Within SCAN+rVV10, In2Al3GaN6 (Pm) (remark: doubtful: it includes the strain energy of another functional's geometry) is found to have a mixing energy relative to InGa2N3 and InAl2N3 in the Pmn21 structure of -4.683 meV per atom.
Within r²SCAN+rVV10, tetragonal Be2BaN2 (I4/mcm, tetragonal) is found to have a computed bandgap energy of 1.57 eV.
The (101) surface of Ba3Ni2O6 (I4/mmm) (11.4 Å film) was studied in DFT (r2SCAN), where its average nearest-neighbor distance equals 2.131 Å, its film thickness (nucleus to nucleus) equals 10.98 Å and its closest atom–atom distance equals 1.790 Å.
Within DFT (LDA), orthorhombic AgCsCl2 (001) (8.3 Å thin film) is found to have an EA of 3.17 eV.
Within hybrid DFT (HSE06), the (010) surface of CoTiRhSe4 (Cm) (8.7 Å film) is found to have a largest atomic spin magnetic moment of 2.349 μ_B.
A Sb-on-Se substitution (SbSe) (site 1 of 2) in monoclinic Ga3Cu3Se2Te4 (Cc, monoclinic) (on 1 of 4 sublattice sites) was studied in hybrid DFT (HSE06), where its computed gap between the highest occupied and lowest unoccupied levels equals 0.000 eV.
Within hybrid DFT (HSE06), a (010)-oriented film of Zn2AuPd6 (~11 Å slab cut parallel to {001} of the tetragonal parent structure, with Ni occupying the outermost Pd sites) (remark: doubtful) is found to have a work function Φ of 4.07 eV.
A freestanding sheet of monoclinic Ge2PtS2Te2 (C2/m, monoclinic) (2 ML) was studied in HSE06+D3, where its average nearest-neighbor distance equals 2.432 Å, its vertical distance between the top and bottom atoms equals 14.02 Å and its mean spacing of neighbouring layers equals 8.060 Å.
An As-on-Se substitution (AsSe) (site 2 of 5) in monoclinic ZnCd7Se5Te3 (Pm, monoclinic) (on 1 of 10 sublattice sites) was studied in hybrid DFT (HSE06) (remark: doubtful), where its computed width of the largest electronic gap close to EF equals 0.927 eV, its total spin moment ms of the cell equals 0.000 μ_B and its largest atomic spin magnetic moment equals 0.000 μ_B.
Within DFT (r2SCAN), a neutral Pd vacancy defect (VPd) in hexagonal PdPt (P-6m2, hexagonal) (36-atom supercell) is found to have an average DOS within approximately ±0.4 eV of the Fermi level of 1.587 states/eV per atom.
Within DFT (r2SCAN), a neutral Si vacancy defect (VSi) (next to 2 Si and 2 Sn) in tetragonal SnSi3 (P-4m2, tetragonal) (32-atom supercell) is found to have an average displacement of first-nearest-neighbor atoms away from the defect site of -0.466 Å and a largest displacement of a host atom of 1.983 Å.
Within DFT-PBEsol, trigonal Co2Fe7 (0001) (P-3m1, trigonal) (21.8 Å thin film) is found to have an average DOS within approximately ±0.2 eV of the Fermi level of 0.817 states/eV per atom, an electron spin polarization in an energy window around EF of -7.98 % and a largest atomic spin magnetic moment of 2.832 μ_B.